When CaAl2Si2-type BaCd2As2 in P-3m1 is calculated with DFT (r2SCAN), the density is 6.14 g/cc, the E_compound − E_competing phases is -86 meV atom⁻¹ and the cohesive energy is 2.79 eV per atom.

When cubic SrPbFe2O6 in Fm-3m is calculated with r2SCAN+rVV10, the density is 7.40 g/cc, the E_compound − E_competing phases is 23 meV atom⁻¹, the cohesive energy is 5.08 eV per atom and the electronic DOS g(EF) is 0.17 per eV per atom.

When tetragonal Np2Rh10As7 in I4/mmm is calculated with DFT (PBE), the density is 10.48 g/cc, the E_compound − E_competing phases is 24 meV atom⁻¹, the cohesive energy is 5.15 eV per atom and the electronic DOS g(EF) is 0.65 per eV per atom.

We ran DFT (r2SCAN) on tetragonal PdBi in I4_1/amd and found that its density is 12.11 g/cc, its E_compound − E_competing phases is 68 meV atom⁻¹, its cohesive energy is 3.42 eV per atom and its electronic DOS g(EF) is 0.48 per eV per atom. Measurements on PdBi (sobolevskite, P63/mmc) find a density of 11.88 g/cm³ (X-ray density).

When cubic VPdGa in F-43m is calculated with DFT (r2SCAN), the density is 7.66 g/cc, the E_compound − E_competing phases is 305 meV atom⁻¹ and the cohesive energy is 4.04 eV per atom.

We ran r2SCAN+D4 on triclinic SbNH3Cl5 in P1 and found that its density is 2.41 g/cc and its E_compound − E_competing phases is 182 meV atom⁻¹.

When trigonal Ni2P2O7 in P-31m is calculated with r2SCAN+rVV10, the density is 3.81 g/cc and the cohesive energy is 5.35 eV per atom. Experimentally, Ni2P2O7 (β, C2/m) has a density of 4.1698 g/cm³ (single crystal, 853 K, X-ray density, high-temperature Weissenberg X-ray).

When orthorhombic FeI2 in Pnnm is calculated with DFT (r2SCAN), the density is 5.52 g/cc and the cohesive energy is 2.67 eV per atom. Experimentally, FeI2 (P-3m1) has a density of 5.315 g/cm³ and a cohesive energy of 2.47 eV per atom (heats of formation).

We ran r2SCAN+rVV10 on rhombohedral Ba2PI in R-3m and found that its density is 4.50 g/cc, its E_compound − E_competing phases is -84 meV atom⁻¹ and its cohesive energy is 4.07 eV per atom. In the lab, it shows a density of 4.48 g/cm³ (anti-α-NaFeO2 type).

We ran DFT (r2SCAN) on cubic V3MoC4 in Pm-3m and found that its density is 6.61 g/cc, its E_compound − E_competing phases is 139 meV atom⁻¹, its cohesive energy is 6.62 eV per atom and its electronic DOS g(EF) is 0.55 per eV per atom.

When monoclinic CsGaS2 in C2 is calculated with DFT (r2SCAN), the density is 3.98 g/cc, the E_compound − E_competing phases is 63 meV atom⁻¹ and the cohesive energy is 3.56 eV per atom.

When tetragonal Mg2Zr7Pt in P4/mmm is calculated with DFT (r2SCAN), the density is 6.59 g/cc, the cohesive energy is 5.04 eV per atom and the electronic DOS g(EF) is 1.053 per eV per atom.

We ran DFT (PBE) on orthorhombic LiCa2AlSn2 in Pmc2_1 and found that its density is 3.88 g/cc, its E_compound − E_competing phases is -36 meV atom⁻¹, its cohesive energy is 3.08 eV per atom and its electronic DOS g(EF) is 0.16 per eV per atom.

When monoclinic Sr2Pt2InH in Cc (without spin polarization) is calculated with DFT (r2SCAN), the density is 8.49 g/cc, the cohesive energy is 4.08 eV per atom and the electronic DOS g(EF) is 0.35 per eV per atom.

When orthorhombic Tm3Pt4Ge4 in Immm is calculated with DFT (PBE), the density is 12.86 g/cc, the E_compound − E_competing phases is 47 meV atom⁻¹ and the electronic DOS g(EF) is 0.38 per eV per atom.

When cubic Li2ScAl in Fm-3m is calculated with DFT (PBE), the density is 2.11 g/cc, the E_compound − E_competing phases is 63 meV atom⁻¹, the cohesive energy is 2.85 eV per atom and the electronic DOS g(EF) is 0.28 per eV per atom.